First-principles data

## pre-reaction complex for the gas-phase abstraction reaction SnCl2 + CH3 → SnCl + CH3Cl, doublet
ωB97M-V//ωB97X-D3(BJ) results
remark: not checked against measurements
H_rel (298 K, separated reactants as zero): -96.1 kJ/mol

## the reactant complex of the gas-phase protolysis Nb(CH3O)3F2 + CH3OH → Nb(CH3O)4F + HF, singlet
ωB97M-V//ωB97X-D3(BJ) results
remark: not checked against measurements
H_rel (298 K, separated reactants as zero): -67.1 kJ/mol

## pre-reactive complex for the protonolysis reaction NbClF4 + HCl → NbCl2F3 + HF in the gas phase, singlet
PBE0-D3(BJ)//ωB97X-D3(BJ) results
remark: not checked against measurements
H_rel (298 K, separated reactants as zero): -19.8 kJ/mol

## product complex of the gas-phase protolysis NiCp(NO) + HCOOH → Ni(HCOO)(NO) + CpH, singlet
PBE0-D3(BJ)//ωB97X-D3(BJ) results
remark: not checked against measurements; spin-contaminated
H_rel (298 K, separated reactants as zero): 12.4 kJ/mol

## pre-reactive complex for the protonolysis reaction W(NH2)Br4 + NH3 → W(NH2)2Br3 + HBr in the gas phase, doublet
ωB97M-V//ωB97X-D3(BJ) results
remark: not checked against measurements; strong spin-orbit coupling is left out
H_rel (298 K, separated reactants as zero): -105.4 kJ/mol

## post-reaction complex of the abstraction Ti(CH3)Cl3 + NH2 → Ti(CH2)Cl3 + NH3 in the gas phase, doublet
r2SCAN-D4//ωB97X-D3(BJ) results
remark: not checked against measurements
H_rel (298 K, separated reactants as zero): -93.8 kJ/mol

## pre-reaction complex of the gas-phase oxidative addition Rh(Me-amd)(CO)2 + HI → RhH(Me-amd)I(CO)2, singlet; Me-amd: N,N'-dimethylacetamidinate
ωB97M-V//ωB97X-D3(BJ) results
remark: not checked against measurements
H_rel (298 K, separated reactants as zero): -29.4 kJ/mol

## product complex of the gas-phase protolysis Rh(Me-amd)(CO)2 + PH3 → Rh(PH2)(CO)2 + HMe-amd, singlet; HMe-amd: N,N'-dimethylacetamidine, Me-amd: N,N'-dimethylacetamidinate
r2SCAN-D4//ωB97X-D3(BJ) results
remark: not checked against measurements
H_rel (298 K, separated reactants as zero): -75.2 kJ/mol

## pre-reactive complex for the protonolysis reaction Ta(NH2)Br4 + NH3 → Ta(NH2)2Br3 + HBr in the gas phase, singlet
PW6B95-D3(BJ)//ωB97X-D3(BJ) results
remark: not checked against measurements
H_rel (298 K, separated reactants as zero): -93.0 kJ/mol

## pre-reaction complex for the gas-phase abstraction reaction RuH2(PF3)4 + Cl → RuH(PF3)4 + HCl, doublet
PW6B95-D3(BJ)//ωB97X-D3(BJ) results
remark: not checked against measurements
H_rel (298 K, separated reactants as zero): -60.5 kJ/mol

## reactant-complex minimum on the gas-phase potential energy surface for the protolysis PtF6 + CH3C(O)OH → Pt(CH3C(O)O)F5 + HF, triplet
PBE0-D3(BJ)//ωB97X-D3(BJ) results
remark: not checked against measurements; strong spin-orbit coupling is left out
H_rel (298 K, separated reactants as zero): -111.7 kJ/mol

## the reactant complex of the gas-phase abstraction TaH3Cp2 + NH2 → TaH2Cp2 + NH3, doublet
PW6B95-D3(BJ)//ωB97X-D3(BJ) results
remark: not checked against measurements; strong spin-orbit coupling is left out
H_rel (298 K, separated reactants as zero): -16.0 kJ/mol

## reactant-complex minimum on the gas-phase potential energy surface for the protolysis ScBr3 + CH3C(O)OH → Sc(CH3C(O)O)Br2 + HBr, singlet
ωB97M-V//ωB97X-D3(BJ) results
remark: not checked against measurements
H_rel (298 K, separated reactants as zero): -166.7 kJ/mol

## reactant complex of the gas-phase abstraction Ir(cod)Cp + H → Ir(cyclo[CH2CH2CHCHCH2CHCHCH])Cp + H2, doublet; cod: 1,5-cyclooctadiene
PBE0-D3(BJ)//ωB97X-D3(BJ) results
remark: not checked against measurements
H_rel (298 K, separated reactants as zero): -50.4 kJ/mol

## intermediate of the gas-phase oxidative addition Rh(EtCp)(CO) + CH4 → RhH(EtCp)(CH3)(CO), singlet, with both the old and the new bonds
PW6B95-D3(BJ)//ωB97X-D3(BJ) results
remark: not checked against measurements
H_rel (298 K, separated reactants as zero): -41.3 kJ/mol

## product complex of the gas-phase ligand exchange Cu(dmap)2 + SiH2I2 → Cu(dmap)I + SiH2IOCH(CH2N(CH3)2)(CH3), doublet; dmap: 1-dimethylamino-2-propoxide
ωB97M-V//ωB97X-D3(BJ) results
remark: not checked against measurements
H_rel (298 K, separated reactants as zero): -162.3 kJ/mol